DFT results

IrNb5Ta2 (I4/mmm)
functional: DFT-r2SCAN
bulk modulus B0: 210 GPa

Al6Sr2Ba (P6/mmm)
functional: DFT-r2SCAN
bulk modulus B0: 41 GPa

N2H7Zn4P3O12 (P-1)
functional: DFT-r2SCAN
bulk modulus B0: 36 GPa

RhAg3Zn4 (P4/mmm)
functional: DFT-r2SCAN
bulk modulus B0: 120 GPa